Simulation summary

* titanium diboride in P6/mmm, vacancy-mediated migration of potassium, on Ti's site, paired with a vacancy of Ti: r2SCAN Bader charge of K (in the lowest state) 0.51 e, magnetic moment of K (in the lowest state) 0 μB, relaxation volume (in the lowest state) 10.1 Å³, shortest K-B distance (in the lowest state) 2.42 Å, shortest K-Ti distance (in the lowest state) 2.95 Å